Computed values

Compound, System, Theory, Remark, Result
Pt diffusion along the (10-12)[1-210] symmetric tilt grain boundary in hcp Ru, -, RPBE, the same calculation in r2SCAN missed its lab check, E_segr vs the solute in its ground-state site in bulk Ru (<0 = bound) -0.17 eV
"indium zinc oxide (amorphous, 1 In per 5 Zn)", "O atom (bonded to 4 Zn; 3.44 Å from the defect) at interstitial H (charge -1; as a hydroxyl; nearest metals Zn at 2.5 Å, Zn at 2.5 Å, Zn at 2.6 Å, Zn at 2.7 Å and In at 2.9 Å)", LAK on r2SCAN geometries, "such values missed their lab check; a learned potential made the glass; it may ionize in a larger cell; metals trap two of the electrons, and in HSE06 such forms are almost never as stable as charge +1; includes a lasting rearrangement of the glass; the sign means little, as η is near 1", C_Q (e²qQ/h) of ¹⁷O -1.96 MHz
CaMgSi2O6 glass, "reaction Si-O + HF → Si-F + H-O of one molecule with one Si-O bond, at one 1.6 Å bond picked as typical, with the attacked Si bonded to 4 O, and the leaving O to 1 Si, 1 Mg and 1 Ca at angles of 118° and 144° to the bond", r2SCAN on r2SCAN+rVV10 geometries, the same calculation in r2SCAN+rVV10 missed its lab check on reaction energies; a learned potential made the glass; other bonds change too; the search is unsure in glasses with a metal; the molecule splits at another bond first, ΔE_r with respect to the isolated gas molecule and the empty glass host (exothermic if < 0) -0.13 eV
pristine RuAl(110), "ordered monolayer of the thiol C6HF5S (R-SH → RS* + ½ H2, R = pentafluorophenyl)", r2SCAN+rVV10 on rev-vdW-DF2 geometries, "not checked against measurements; r2SCAN+rVV10's magnetism here may be an artefact; a small difference, which magnifies errors; at one density or more, a packing with broken molecules is lower, so the layer may not last", grafting energy per additional molecule between grafting densities of 2.66 and 3.19 nm⁻² (negative = favourable) -2.3 eV; grafting energy per additional molecule between grafting densities of 3.19 and 3.99 nm⁻² (negative = favourable) -2.4 eV
α-alumina, "Ru interstitial, charge 0, spin 1, about S6 symmetry, nucleus: Al with 6 O at 1.84 to 2.13 Å and 1 Ru at 2.20 Å, 2.2 Å from the atom with the most spin, mean of 2 alike", PBEsol on HSE06 geometries, the ground state is unsure, e²qQ/h of ²⁷Al -10.5 MHz; N↑ − N↓ in the atom's Voronoi cell -0.005 electrons
the gas-phase ion-pair formation e⁻ + C2F5CH2OH → CF3CF2CHOH⁺ + H⁻ + e⁻, "parent molecule: 2,2,3,3,3-pentafluoro-1-propanol", CCSD(T)//ωB97X-D3(BJ), not checked against measurements, thermochemical threshold E_th(0 K) 11.49 eV
InGaZnO4 in the amorphous phase, "O atom (bonded to 2 Ga and 1 Zn; 2.49 Å from the defect) at an O vacancy with one H 2.4 Å away (charge -1; as H on metal; the missing O was bonded to 3 In and 1 Ga; the metals nearest to the vacant site are Ga at 1.4 Å, In at 1.9 Å, In at 2.1 Å, In at 2.5 Å and Ga at 3.4 Å)", r²SCAN, "such values missed their lab check; a learned potential made the glass; it may ionize in a larger cell; metals trap two of the electrons, and in HSE06 such forms are almost never as stable as charge +1", C_Q (e²qQ/h) of ¹⁷O 5.56 MHz; EFG asymmetry parameter η 0.44
"(Mg, Hf) co-doped layered hexagonal Al0.75Sc0.25N with 2.08% Mg and 2.08% Hf on the cation sites, layers held flat", "cell and ions relaxed to zero stress, single Al34Sc12HfMgN48 SQS cell", r2SCAN+rVV10, -, effective coordination of Al atoms 4.5; mean bond length around Al 1.969 angstrom; effective coordination of Sc atoms 4.9; mean bond length around Sc 2.106 angstrom; effective coordination of Mg atoms 4.7; mean bond length around Mg 2.079 angstrom